Compound  Space group  Case  Theory  Result  experiment
Cs₅V₂Se₆  P1  -  HSE06 hybrid DFT  calculated smallest direct band-gap energy E_g,dir 1.29 eV; calculated band gap with SOC 1.24 eV  -
rock-salt TiC  Fm-3m  -  a learned potential, Reuss's bound at 300 K, on a structure that the potential relaxed and DFT didn't  K_R (300 K, MLIP) 257.8 GPa  bulk modulus = 242 GPa (cubic, polycrystal, 293 K)
YNi4B  P6/mmm  -  DFT (PBEsol)  bulk modulus B_0 179 GPa  -
α-Al₂O₃  R-3c  (01-15) surface  r2SCAN meta-GGA  surface energy σ 2.26 J m-2  Al2O3 (R-3c): mean surface energy = 1 J/m² (from equilibrium with liquid nickel, sessile drop)
Li₂In₂AlGe₂As  Imm2  gap: own, wavelength: 365, period: 100, width: 30, height: 150  Meep, on r2SCAN  wire grid polariser extinction ratio (ER) at 365 nm 52.2 dB; optical transmittance of the wire grid at a wavelength of 365 nm 59 %  -
Ba₃CaRh₄Ge₄H₄  P4/mmm  -  r2SCAN meta-GGA  crystallographic density D_x 6.09 g cm⁻³; energy of cohesion 4.17 eV/atom; DOS(E_F) 0.24 per eV per atom  -
CsCdSb  P6₃/mmc  -  r2SCAN+rVV10  volume per atom 39.7 Å³/atom  -
ScTiNbB₆  P-6m2  -  r2SCAN meta-GGA  volume per atom 9.2 Å³/atom  -